Calculated properties

At the rSCAN level, tetragonal Mo₂AlSb₃ (space group P4̄m2, No. 115) shows a volume of 19.6 Å³ per atom.